Calculated properties

Task: estimate the PBEsol result for NaLaZr2O6 (R3).
Answer: wavenumber of the lowest-lying optical phonon at the Brillouin zone centre (negative if imaginary) 111.0 1/cm, average high-frequency dielectric constant 4.776, static refractive index n(0) averaged over directions 2.185 and birefringence (ne − no) -0.052

Task: estimate the r²SCAN result for In4N2PAs (Amm2).
Answer: ΔE relative to the Pmm2 configuration -16.36 meV per atom

Task: estimate the rVV10 result for triclinic C22H25Br2NO2S2Ge (P-1, no. 2).
Answer: calculated band gap 1.60 eV

Q: What does PBE0 give for rhombohedral Ni2AgIO6 (R3, no. 146) (remark: not the ground state)?
A: The average volume per atom is 11.6 Å3/atom.

Q: What does PBEsol give for trigonal Al2CuNi3 (P3m1, no. 156) (under biaxial strain of +1.2% in the (11-20) plane)?
A: The calculated band gap is 0.00 eV.

Task: estimate the PBEsol result for orthorhombic NiPtRhFe (Pmmm, no. 47).
Answer: enthalpy of formation -0.11 eV per atom

Q: What does SevenNet-0 (machine-learned potential) give for triclinic TiZrS6 (P-1, no. 2) (remark: doubtful: it includes the strain energy of another functional's geometry)?
A: The enthalpy of formation is -1.07 eV per atom.

Task: estimate the HSE06 result for Sc2PdSi2 (C2/m) (+1.2% uniaxial strain along [001]) (remark: doubtful: the average over energy may be far from the value at the Fermi level itself, and can even change the other way).
Answer: electronic density of states near the Fermi level (within about 0.2 eV) 0.549 states/eV per atom